Computed values

[PBEsol+DMFT] Ru2Ni3Al3Si2 in Amm2: largest lasting magnetic moment of any d shell in the paramagnetic regime = 0.026 μB, maximum instantaneous local moment of a d shell = 1.372 μB, quasiparticle mass renormalisation = 1.123
[PET-OMat-S (machine-learned potential)] CeS in Fm-3m: B0 = 73 GPa [measured: bulk modulus = 82 GPa (powder, isothermal, static compression)]
[HSE] Ba2LaSbO6 in Fm-3m: conduction-band effective mass = 0.42 m₀
[HSE06+D3] HgF (mercury(I) fluoride) in I4/mmm: crystallographic density Dx = 9.496 g/cm³, mean nearest-neighbor separation = 2.143 Å, unit cell dimension a = 3.745 Å, cell length c = 10.96 Å, average F-site bond length (first coordination sphere) = 2.143 Å [measured: density = 8.73 g/cm³ (288 K), a = 3.66, c = 10.9 Å (calomel type (D3_1))]
[TASK] Ge2Bi2Se5, sheet: conduction-band effective mass = 0.14 m₀
[GGA-PBEsol] Zr6SnBi2 in P-62m: lowest ω_opt(Γ) (< 0 if imaginary) = 63.62 cm⁻¹
[EV93] Co3Ga2Al in I4/mmm: density of electronic states g(E) within roughly 0.4 eV on either side of the Fermi level = 0.572 states/eV per atom
[mBEEF] MgRhF6 in P-3 (remark: doubtful: it includes the strain energy of another functional's geometry): formation energy per atom = -2.35 eV atom⁻¹
[r²SCAN] NiGe in Pm-3m: B0 = 153 GPa
[rev-vdW-DF2] HfSnTeS3, sheet (remark: doubtful): E_vac − EF = 5.88 eV
[GGA-PBEsol] WCo4NiSi9 in R3m: density of electronic states g(E) within roughly 0.4 eV on either side of the Fermi level = 0.333 states/eV per atom
[HSE] PbSbF5 in Cc (remark: doubtful: it includes the strain energy of another functional's geometry): formation energy per atom = -2.39 eV atom⁻¹
[r²SCAN] Co4AgTi5 in P4/mmm (remark: doubtful): elastic modulus C44 = 76.95 GPa, VRH Poisson's ratio = 0.290, longitudinal acoustic velocity (polycrystalline average) = 5.917 km/s, transverse elastic wave velocity in the polycrystal = 3.215 km/s, Debye temperature from elastic wave velocities = 441.8 K
[GGA-PBEsol] Al5N3Sb2 in I4/mmm: formation energy per atom = -0.41 eV atom⁻¹
[r²SCAN] Cu4ZnCdSn2S8 in C2, -1% biaxial strain in the (001) plane: E(ε) − E(0) = 1.788 meV per atom, mean biaxial stress (tension positive) = -1.278 GPa
[HSE] Ta4SnC2As in P-6m2, +1.6% (0001) biaxial strain: volume per atom = 15.1 A^3/atom
[GGA-PBEsol] Fe8Pt in I4/mmm, ferromagnetic: volume per atom = 11.7 A^3/atom
[GGA-PBEsol] VFe5Al2 in R-3m (remark: doubtful: a reported test of magnetic order or of stability may not show what is said of it): magnetic moment = 0.39 Bohr magnetons per atom
[MACE-MPA-0 (machine-learned potential)] CoSn2Si2 in C2/m: volume per atom = 18.3 A^3/atom
[r2SCAN+rVV10] SrPdIn3Ga in Cm, -1.5% strain applied along the [010] axis: density of electronic states g(E) within roughly 0.4 eV on either side of the Fermi level = 0.367 states/eV per atom
[HSE] NbAu in P4/mmm: lowest ω_opt(Γ) (< 0 if imaginary) = 133.7 cm⁻¹
[GGA-PBEsol] SrCu2SiS4 in P-42c (remark: doubtful): conduction-band effective mass = 0.41 m₀
[rVV10] InSe (indium monoselenide) in P6_3mc: arithmetic mean of the Voigt and Reuss shear moduli = 13.32 GPa, modulus of elasticity (Hill average) = 34.51 GPa, elastic modulus C11 = 58.74 GPa, elastic modulus C12 = 20.72 GPa, elastic modulus C13 = 15.23 GPa, elastic modulus C33 = 39.42 GPa
[PET-MAD-S 1.6 (machine-learned potential)] CsNaGeF6 in P312: B0 = 26 GPa
[r²SCAN] Sr2ZnAg4Ga3 in P-4m2: density of electronic states g(E) within roughly 0.2 eV on either side of the Fermi level = 0.503 states/eV per atom
[HSE] Nb2MoAl in Pm-3m: calculated bandgap energy = 0.00 eV
[rev-vdW-DF2] BaSrSbCl in R3m (remark: without LO-TO splitting): maximum zone-center phonon frequency (no LO-TO splitting) = 132 cm⁻¹
[HSE] Ti6CrOsRu4 in Immm: magnetic moment = 0.17 Bohr magnetons per atom
[rSCAN] CsCl-type scandium arsenide (remark: doubtful): average electron speed at the Fermi level = 3.084 10⁵ m/s
[HSE06+D3(BJ)] C2H16Ga9N in P21: calculated bandgap energy = 2.43 eV
[vdW-DF2] Zr3SiO8 in I-42m: volume per atom = 11.5 A^3/atom
[optB88-vdW] UPdAs2 in P4/nmm: magnetic moment = 0.31 Bohr magnetons per atom